According to DFT-r2SCAN, CaYB (Cmcm) has a mean Bader basin volume (Ca) of 25.4 Å³, a mean Bader basin volume (Y) of 33.3 Å³ and a mean Bader basin volume (B) of 16.6 Å³.
According to DFT-r2SCAN, Au-197 Moessbauer spectrometry of Ca2AgAuP2 (P-6m2) has a quadrupole splitting (Au) of 5.30 mm/s, a field gradient Vzz (Au) of 50.0 ×10²¹ V/m² and a field gradient's asymmetry (Au) of 0.00.
At the DFT-r2SCAN level, K2PaIrO6 (Fm-3m) (remark: With all its spins parallel, the crystal lies 8.6 meV per spin above this order in r2SCAN, which is far more than in the model. So its spins don't follow the model, and none of these values can be relied on) shows a Curie Weiss temperature of 74 K.
At the DFT-r2SCAN level, NiAu2Zn2 (C2/m) shows a quadrupole coupling size (Au) of 83.6 MHz and a highest NQR line (Au) of 42.0 MHz.
According to r2SCAN with HSE06 band edges, Sm on Mg's site in Mg3WO6 (R-3) (in the growth that favours it most) (remark: further charges may be stable) has a formation energy with Fermi level in mid gap of -0.16 eV.
At the r2SCAN with spin–orbit coupling level, CoRu2Ga3 (P4/mmm) shows an orbital moments (spins along a, Co) of 0.045 μB and an orbital moments (spins along a, Ru) of 0.009 μB.
At the DFT-r2SCAN level, Ti2PtGa (P4/mmm) shows a field gradient Vzz (Pt) of -25.1 ×10²¹ V/m² and a field gradient's asymmetry (Pt) of 0.00.
According to r2SCAN with spin–orbit coupling, positive charge carriers (holes) in BaCuBi (P63/mmc) (remark: The undoped crystal's own electrons and holes change the coefficient by 10 μV/K or more up to 10²⁰ per cm³ at 300 K, up to 10²⁰ at 600 K and up to 10²⁰ at 900 K, and the second set's often at heavier doping and lower temperature too. Those values, of which some even have their sign reversed, hang on the overlap, and on giving electrons and holes the same relaxation time. r2SCAN can close a real gap) has a Seebeck coefficient at 900 K (doping 1e+19 per cm³) of -17 μV/K and a Seebeck coefficient at 900 K (doping 1e+20 per cm³) of 12 μV/K.
At the DD-RSH-CAM level, the Mg(Al) defect in Al2CS (P-4m2) shows a transition level above valence band (+1/0) of 0.54 eV and a transition level below conduction band (+1/0) of 0.99 eV.
According to DFT-r2SCAN, the 193Ir Mössbauer spectrum of LaIr6Ge6 (P6/mmm) has a quadrupole splitting (Ir) of 1.01 mm/s, a field gradient Vzz (Ir) of 6.56 ×10²¹ V/m² and a field gradient's asymmetry (Ir) of 0.08.
According to DFT-r2SCAN, Ca2Pt2Au (C2/c) has a field gradient Vzz (Au) of -25.1 ×10²¹ V/m², a field gradient's asymmetry (Au) of 0.22, a quadrupole coupling size (Au) of 332 MHz and a highest NQR line (Au) of 168 MHz.
According to r2SCAN with HSE06 band edges, Nb on Zr's site in Hf3ZrO8 (P1) (in the growth that favours it most) has a formation energy with Fermi level at valence band top (charge +1) of -3.40 eV, a formation energy with Fermi level at valence band top (charge 0) of 0.54 eV and a formation energy with Fermi level at valence band top (charge -1) of 4.93 eV.
According to DFT-r2SCAN, Au-197 Moessbauer spectrometry of La13Au2 (P-1) has a quadrupole splitting (Au) of 0.86 mm/s, a field gradient Vzz (Au) of 7.83 ×10²¹ V/m² and a field gradient's asymmetry (Au) of 0.43.
At the GW (G0W0@r2SCAN) level, SrLa2Ta2N6 (I4/mmm) shows a calculated least direct gap of 0.67 eV, a calculated band gap with spin-orbit coupling of 0.66 eV and a calculated least direct gap with spin-orbit coupling of 0.66 eV.
At the DFT-r2SCAN level, Ba2CoIrGa6 (R-3m) shows a field gradient Vzz (Ir) of -2.84 ×10²¹ V/m², a field gradient's asymmetry (Ir) of 0.00, a quadrupole coupling size (Ir) of 56.1 MHz and a highest NQR line (Ir) of 28.1 MHz.
According to DFT-HSE06, the V(O) defect in Bi14Mo5O36 (C2) (4c site (0.12, 0.78, 0.02)) (remark: further charges may be stable) has a transition level below conduction band (+1/0) of 0.60 eV.
At the r2SCAN+U with HSE06's shift level, melt-quenched amorphous Si0.74La0.26O1.87 (remark: a learned potential made the glass) shows a calculated Tauc gap of 6.687 eV and a refractive index at 633 nm of 1.645.
At the G0W0@r2SCAN level, InVO4 (indium vanadate) (Cmcm) (r2SCAN-optimized structure) shows a calculated least direct gap of 5.18 eV.
According to DFT-r2SCAN, FeIrZn (Imm2) has a field gradient's asymmetry (Fe) of 0.31, a field gradient Vzz (Ir) of -16.3 ×10²¹ V/m², a field gradient's asymmetry (Ir) of 0.65, a quadrupole coupling size (Ir) of 322 MHz and a highest NQR line (Ir) of 172 MHz.
According to DFT-r2SCAN, Mg5IrAu (P4/mmm) has a quadrupole coupling size (Au) of 268 MHz and a highest NQR line (Au) of 134 MHz.
According to DFT-r2SCAN, BaBiF6 (P42/mcm) has a volume of 18.0 Å³/atom.
According to r2SCAN+rVV10 shifted to the HSE06 gap, Ba2Bi2O2Te3 (C2/m) has a direct absorption at 589 nm of 18 per μm.
According to DFT-HSE06, interstitial Au in amorphous LaAlO3 (remark: this method missed its lab check; a learned potential made the glass; only 3 of 6 sites gave a value; often inside a band) has a standard deviation over sites of the vertical level above valence band (charge +2 to +3) of 0.22 eV.
According to DFT-r2SCAN, La2Au2Zn (P4/mbm) has a quadrupole coupling size (Au) of 293 MHz and a highest NQR line (Au) of 147 MHz.